Calculated properties

| formula | symmetry | system | functional | remark | result |
|---|---|---|---|---|---|
| AgInIrMg | #216 | platinum dopant on a silver site (PtAg), 1/8 substitution | r2SCAN+SOC | - | mean density of states in a window of roughly ±0.4 eV centred on EF 0.383 states/eV per atom |
| CaPd4Sn2 | #140 | - | HISS | - | mean density of states in a window of roughly ±0.4 eV centred on EF 0.289 states/eV per atom |
| Ga3InN2Sb2 | #5 | cadmium dopant on an indium site (CdIn), 1/4 substitution | HSE06 | - | mean density of states in a window of roughly ±0.4 eV centred on EF 0.123 states/eV per atom |
| Cu2Sc3Zn3 | #189 | mercury dopant on a zinc site (HgZn), 1/9 substitution | r2SCAN+SOC | - | mean density of states in a window of roughly ±0.4 eV centred on EF 0.728 states/eV per atom |
| Nb2NiV | #40 | - | r2SCAN+rVV10 | - | mean density of states in a window of roughly ±0.4 eV centred on EF 1.181 states/eV per atom; energy relative to the composition-weighted average of V3Ni and Nb3Ni in their Pm-3n forms 43.28 meV/atom |
| GeN3Ti4 | #194 | - | r2SCAN | - | mean density of states in a window of roughly ±0.4 eV centred on EF 0.455 states/eV per atom |
| Cu2PtRh | #123 | - | TASK | - | mean density of states in a window of roughly ±0.4 eV centred on EF 1.263 states/eV per atom |
| AlAsGa3N3 | #8 | neutral nitrogen-on-arsenic antisite (NAs), 32 atoms/cell | r2SCAN+D3(BJ)-ATM | - | mean density of states in a window of roughly ±0.4 eV centred on EF 0.036 states/eV per atom |
| Sr2Pd4PAs3 | P-4m2 | neutral As vacancy (4-fold site), 40-atom cell | AM05 | - | mean density of states in a window of roughly ±0.4 eV centred on EF 0.525 states/eV per atom |
| NiPdTaTe3 | #11 | - | N12 | - | mean density of states in a window of roughly ±0.4 eV centred on EF 0.472 states/eV per atom |
| Al8Cu3Ir2Ni3 | #99 | - | HISS | - | mean density of states in a window of roughly ±0.4 eV centred on EF 0.240 states/eV per atom |
| BeAg2GeTe4 | Fmm2 | - | r2SCAN | - | mean density of states in a window of roughly ±0.4 eV centred on EF 0.264 states/eV per atom |
| CuIr7 | #225 | lithium dopant on a copper site (LiCu), 1/4 substitution | r2SCAN | - | mean density of states in a window of roughly ±0.4 eV centred on EF 1.029 states/eV per atom |
| B11 AuTi | - | molybdenum dopant on a titanium site (MoTi), 1/16 substitution | HSE06 | - | mean density of states in a window of roughly ±0.4 eV centred on EF 0.374 states/eV per atom |
| HfWAg | P4/nmm | - | r2SCAN | - | mean density of states in a window of roughly ±0.4 eV centred on EF 0.434 states/eV per atom |
| Ir3Ni | #123 | neutral nickel vacancy (VNi), 32 atoms/cell | PBEsol | - | mean density of states in a window of roughly ±0.4 eV centred on EF 1.126 states/eV per atom |
| Al5Co2Ti | #139 | - | r2SCAN+rVV10 | - | mean density of states in a window of roughly ±0.4 eV centred on EF 0.429 states/eV per atom |
| hexagonal tungsten mononitride | #187 | rhodium dopant on a tungsten site (RhW), 1/18 substitution | r2SCAN | - | mean density of states in a window of roughly ±0.4 eV centred on EF 0.430 states/eV per atom |
| C4HfNb3 | #65 | scandium dopant on a niobium site (ScNb) (site 1 of 2), 1/12 substitution | r2SCAN+D3(BJ) | - | mean density of states in a window of roughly ±0.4 eV centred on EF 0.298 states/eV per atom |
| O5S2Sm2Ti2 | #139 | - | PBEsol | - | mean density of states in a window of roughly ±0.4 eV centred on EF 1.224 states/eV per atom; spin polarization P close to the Fermi level 97.90 %; maximum site-projected spin moment 5.061 Bohr magnetons |
| Cu4SnZn8 | #12 | - | optB86b-vdW | - | mean density of states in a window of roughly ±0.4 eV centred on EF 0.294 states/eV per atom |
| AuPd2Si4 | #166 | neutral silicon-on-gold antisite (SiAu), 28 atoms/cell | HSEsol | - | mean density of states in a window of roughly ±0.4 eV centred on EF 0.251 states/eV per atom |
| CoO6Sr3Zn | #167 | - | r2SCAN | - | mean density of states in a window of roughly ±0.4 eV centred on EF 0.263 states/eV per atom; spin polarization P close to the Fermi level -96.47 %; maximum site-projected spin moment 0.747 Bohr magnetons |
| discandium carbide (Sc2C) | #164 | - | optB86b-vdW | - | mean density of states in a window of roughly ±0.4 eV centred on EF 0.849 states/eV per atom |
| Co5Ru7 | #156 | - | r2SCAN+rVV10 | not the ground state | mean density of states in a window of roughly ±0.4 eV centred on EF 0.966 states/eV per atom; spin polarization P close to the Fermi level -16.12 %; maximum site-projected spin moment 1.921 Bohr magnetons |
| As3BaMn3 | #176 | - | PBEsol | - | mean density of states in a window of roughly ±0.4 eV centred on EF 0.776 states/eV per atom; spin polarization P close to the Fermi level 31.76 %; maximum site-projected spin moment 0.453 Bohr magnetons |
| La8As3PSe4 | R-3m | - | PBEsol | - | mean density of states in a window of roughly ±0.4 eV centred on EF 0.428 states/eV per atom |
| Sc3In2Te6 | C2/m | Cd substituting for In, 1 in 6 | LDA | - | mean density of states in a window of roughly ±0.4 eV centred on EF 0.267 states/eV per atom |
| AsIrOY | #129 | neutral iridium vacancy (VIr), 32 atoms/cell | r2SCAN | - | mean density of states in a window of roughly ±0.4 eV centred on EF 0.294 states/eV per atom |
| AuCuRhZn | #216 | neutral gold-on-copper antisite (AuCu), 32 atoms/cell | r2SCAN | - | mean density of states in a window of roughly ±0.4 eV centred on EF 0.286 states/eV per atom |
| NiRh2S4 | #141 | bromine dopant on a sulfur site (BrS), 1/16 substitution | r2SCAN+rVV10 | - | mean density of states in a window of roughly ±0.4 eV centred on EF 0.579 states/eV per atom |
| AlNiTi2 | #123 | neutral interstitial hydrogen atom (H_i), 32 atoms/cell | BLYP | - | mean density of states in a window of roughly ±0.4 eV centred on EF 1.036 states/eV per atom |